First-principles data

* Na2TaNbO6 (R3, #146): HSE06 calculated band gap 5.89 eV
* AgNb3O8 (C2/c, #15): r2SCAN ΔH_f -2.56 eV/atom
* Cu16Al16Si4O41 (Cm, #8): r2SCAN+U+rVV10 cell volume per atom 10.5 A^3/atom
* Cu2InAlSe2S2 (P1, #1): r2SCAN net magnetic moment μ 0.00 μB/atom
* V4WSi3 (I4/mcm, #140): r2SCAN cell volume per atom 13.3 A^3/atom
* Ni4AlSi3 (R3, #146): r2SCAN ΔH_f -0.48 eV/atom
* trigonal SrGe2: r2SCAN net magnetic moment μ 0.00 μB/atom
* Ag5Cd3Al4 (P-6m2, #187): PBEsol cell volume per atom 17.2 A^3/atom
* La4Y2O9 (20-1) surface (C2/m, #12): G0W0@r2SCAN, with the vacuum from r2SCAN ionisation potential of the most stable crystal face from one-shot GW 7.06 eV, G0W0 electron affinity of the most stable surface 1.35 eV
* Ba2IrO3 (Immm, #71): r2SCAN cell volume per atom 17.4 A^3/atom
* BaZn2(AsO4)2 (R-3): r2SCAN modulus of rigidity (G) 39 GPa, Young's modulus (Y) 98 GPa
* Y5Ru3 (211) surface (P4/ncc, #130): r2SCAN (remark: on (211), C next to Ru and Y, H to Ru) r²SCAN barrier height E_b for dissociative chemisorption of gaseous CH4 0.20 eV, kinetic barrier to dissociation of surface-bound CH4 with the r2SCAN meta-GGA 0.45 eV, r2SCAN transition-state energy for CH4 dissociation 0.20 eV
* AgPb2Nb3O10 (Imm2, #44): r2SCAN self-trapping energy E_ST for electrons 0.01 eV, self-trapped electron level depth 0.49 eV
* K2PbCdSe4 (I-42m, #121): r2SCAN+rVV10 bulk modulus K 25 GPa
* CsZr4Ga2Sb2 (Cmmm): r2SCAN cell volume per atom 25.1 A^3/atom
* PdAl5F18 (P-1, #2): r2SCAN modulus of rigidity (G) 57 GPa, Young's modulus (Y) 124 GPa
* HfMo7 (13-1) surface (C2/m, #12): r2SCAN surface energy σ 3.18 J/m^2
* Co3Ni (P63/mmc), (30-31) surface: r2SCAN work function 4.75 eV
* Pr2Os2I (P6_3/mmc, #194): r2SCAN+rVV10 ΔH_f -0.63 eV/atom
* NbV2O6 (Pmn21), (010) surface: r2SCAN surface energy σ 1.12 J/m^2
* Na2Sn3O7 (P-1): r2SCAN cell volume per atom 14.1 A^3/atom
* HfZr2TiSi6Se2 (P4mm, #99): r2SCAN bulk modulus K 110 GPa
* CaAu3Ta6Nb5O30 (R3, #146): r2SCAN calculated band gap 1.39 eV
* Cs2NaGdH2F4 (P-3m1): an estimate of Ce³⁺'s light (r2SCAN+U ΔSCF and a learned potential's force constants, scaled to measurement) estimated E_em (Ce³⁺, 5d→4f) 1.98 eV